Calculated properties

## NbO(PO4) (niobium oxide phosphate) in No. 14
r²SCAN results
total magnetic moment per atom: 0.0 μB/atom

## Ti2SnMo(PO4)6 in No. 146
r2SCAN+U+rVV10 results
total magnetic moment per atom: 0.0 μB/atom

## BaPtO3 (barium platinate) in No. 61
r²SCAN results
total magnetic moment per atom: 0.0 μB/atom

## CsSc25Hf5Se32S16 in No. 10
r2SCAN+rVV10 results
total magnetic moment per atom: 0.0 μB/atom

## KSc5As4Te2 in No. 164
r²SCAN results
total magnetic moment per atom: 0.0 μB/atom

## KBaPt4 in No. 216
r²SCAN results
total magnetic moment per atom: 0.0 μB/atom

## YPd6Sn in Fm-3m
GGA-PBEsol results
total magnetic moment per atom: 0.0 μB/atom

## NiIr2Ge6 in No. 164
r²SCAN results
total magnetic moment per atom: 0.0 μB/atom

## Nb8O7N9 in No. 1
r²SCAN results
remark: the magnetic order is undecided
total magnetic moment per atom: 0.0 μB/atom

## HgZn2Si3As6 in No. 5
r²SCAN results
total magnetic moment per atom: 0.0 μB/atom

## Au2Ta21C7S28 in No. 146
r²SCAN results
total magnetic moment per atom: 0.0 μB/atom

## In3GaO6 in Ia-3
r²SCAN results
total magnetic moment per atom: 0.0 μB/atom